Calculated properties

| compound | space group | system | theory | remark | energy difference ΔE with respect to the R-3m phase [meV atom⁻¹] |
|---|---|---|---|---|---|
| HfZrO4 (HZO) | I41/a | - | DFT (PBE) | doubtful: it includes the strain energy of another functional's geometry | -33.28 |
| Li (lithium) | Fm-3m | - | r2SCAN meta-GGA | doubtful: it includes the strain energy of another functional's geometry | 3.84 |
| Mg3ZnO4 | Pm-3m | - | DFT (PBEsol) | - | -6.56 |
| MgO2 (magnesium peroxide) | I41/amd | - | LAK | doubtful: it includes the strain energy of another functional's geometry | 947.4 |
| 4H-silicon carbide | - | - | rev-vdW-DF2 | - | -639.3 |
| NaBiS2 (sodium bismuth sulfide) | P4/mmm | - | DFT (PBE) | - | 94.64 |
| HfSnO4 | Cmmm | - | r2SCAN meta-GGA | doubtful: it includes the strain energy of another functional's geometry | -163.1 |
| SiSn | Fm-3m | - | SevenNet-l3i5 (machine-learned potential) | - | 167.6 |
| delafossite AuAlO2 | R-3m | starting from the C2/m structure | AM05 | doubtful: it includes the strain energy of another functional's geometry | -0.01 |
| wurtzite SiGe | - | - | WC | - | 17.35 |
| beta-lithium gallate | - | - | DFT-LDA | - | -13.45 |
| GeSb2Te4 (GST124) | I-4m2 | - | MACE-MPA-0 (machine-learned potential) | doubtful: it includes the strain energy of another functional's geometry | -22.82 |
| In2PAs | R3m | - | PBE+D2 | doubtful: it includes the strain energy of another functional's geometry | -69.52 |
| LiCoO2 (lithium cobalt oxide) | P63mc | - | revPBE | doubtful: it includes the strain energy of another functional's geometry | 17.35 |
| ScGaN2 | I41/amd | - | DFT (PBE) | doubtful: it includes the strain energy of another functional's geometry | 20.21 |
| PtTe | P63/mmc | - | DFT (PBEsol) | doubtful: it includes the strain energy of another functional's geometry | 119.5 |
| L12 Ni3Fe | - | - | r2SCAN meta-GGA | doubtful: it includes the strain energy of another functional's geometry | -118.2 |
| 4H-GeC | P63mc | started as P63mc (form 1) | SevenNet-0 (machine-learned potential) | - | -162.6 |
| B3 magnesium oxide | - | - | DFT (PBEsol) | - | 89.97 |
| TiZrO4 | Cmmm | - | r2SCAN meta-GGA | doubtful: it includes the strain energy of another functional's geometry | -119.5 |
| NiFe | Pm-3m | - | WC | doubtful: it includes the strain energy of another functional's geometry | 63.41 |
| Pb2SSe | P4/mmm | - | r2SCAN meta-GGA | doubtful: it includes the strain energy of another functional's geometry | 11.57 |
| NaCoO2 (sodium cobalt oxide) | Pmmn | - | optB86b-vdW+U | doubtful: it includes the strain energy of another functional's geometry | 199.5 |
| Ag | Fm-3m | - | DFT (PBEsol) | doubtful | -0.06 |
| diamond (carbon) | - | - | non-SCC DFTB+LJ (tight binding) | doubtful: it includes the strain energy of another functional's geometry | 219.0 |
| FeCl2 (ferrous chloride) | Fm-3m | - | PET-OMat-S (machine-learned potential) | not the ground state; doubtful: it includes the strain energy of another functional's geometry | 365.5 |
| MgCl2 (magnesium chloride) | Pmma | - | DFT-LDA | doubtful: it includes the strain energy of another functional's geometry | 149.5 |
| TiS (titanium monosulfide) | F-43m | - | DFT (PBEsol) | doubtful: it includes the strain energy of another functional's geometry | 494.9 |
| SnGe | P63/mmc | - | DFT-LDA | doubtful: it includes the strain energy of another functional's geometry | 47.50 |
| CdCl2 (cadmium chloride) | P-3m1 | - | DFT-LDA | - | -9.92 |
| Cs2O (cesium oxide) | Pnma | - | DFT (PBEsol) | - | 66.57 |
| In2Te3 (indium(III) telluride) | C2/m | - | PBE+D3(BJ) | - | 48.06 |